DFT results

| Formula | Symmetry | Functional | Result |
|---|---|---|---|
| CrRbCs2H6 | Fm-3m, #225 | DFT-r2SCAN | calculated direct band gap 3.29 eV |
| PuMnF6 | Fm-3m, #225 | r2SCAN+U | calculated direct band gap 1.03 eV; calculated band gap in the presence of spin-orbit coupling 0.80 eV |